Compound  Space group  Theory  Remark  Result
Cd2AlBiO6  R3, No. 146  r²SCAN+D4  -  hole mass (harmonic mean over directions) 2.057 m_e
Na3Li5Te4  P-43m, No. 215  r²SCAN  -  hole mass (harmonic mean over directions) 0.620 m_e; energy of mixing from Li2Te and Na2Te in the Fm-3m structure 39.96 meV/atom
Hf2SnS2Se4  P3m1, No. 156  r²SCAN+rVV10  -  hole mass (harmonic mean over directions) 0.292 m_e
Cs2ZrBrCl5  Cm, No. 8  GGA-PBEsol  doubtful  hole mass (harmonic mean over directions) 2.371 m_e
CsGaTe2  P-1, No. 2  vdW-DF3-opt2  -  hole mass (harmonic mean over directions) 0.619 m_e; energy relative to the C2/c structure 1.87 meV/atom
Bi2SO6  C2/c  GGA-PBEsol  -  hole mass (harmonic mean over directions) 1.278 m_e; shear modulus (Hill average) 40.46 GPa; Young's modulus (Hill average) 107.8 GPa; Poisson's ratio (Hill average) 0.333; longitudinal speed of sound in a polycrystal 4.554 km/s
Na4BaBi2  R-3m, No. 166  r²SCAN  -  hole mass (harmonic mean over directions) 0.479 m_e
Ag3VS2Se2  Cmm2, No. 35  r²SCAN+D3(BJ)  -  hole mass (harmonic mean over directions) 0.681 m_e
CsH2PO3S  Cm, No. 8  MS0  doubtful  hole mass (harmonic mean over directions) 4.986 m_e
BaBi2O6  P-31m  r²SCAN+D3(BJ)  doubtful  hole mass (harmonic mean over directions) 2.381 m_e
Sr4SeS3  Pm-3m  GLLB-SC  -  hole mass (harmonic mean over directions) 0.623 m_e
SnSiS2Te2  P21, No. 4  r²SCAN+D3(BJ)  doubtful  hole mass (harmonic mean over directions) 1.758 m_e
Cs2SrSn2Se2S2  C2/m, No. 12  GGA-PBEsol  -  hole mass (harmonic mean over directions) 0.625 m_e; shear modulus (Hill average) 7.78 GPa; Young's modulus (Hill average) 20.87 GPa; highest zone-centre vibration of the computed cell 279.9 cm⁻¹; Poisson's ratio (Hill average) 0.342; longitudinal speed of sound in a polycrystal 2.643 km/s
SrCaBiBr  R3m, No. 160  GGA-PBEsol  -  hole mass (harmonic mean over directions) 0.277 m_e; shear modulus (Hill average) 11.12 GPa; Young's modulus (Hill average) 28.96 GPa; elastic constant C11 45.34 GPa; elastic constant C12 20.90 GPa
orthorhombic perovskite YInO3  -  optB86b-vdW  -  hole mass (harmonic mean over directions) 1.197 m_e
K3RbBeSb2  R3m  r²SCAN+D3(BJ)  doubtful  hole mass (harmonic mean over directions) 1.987 m_e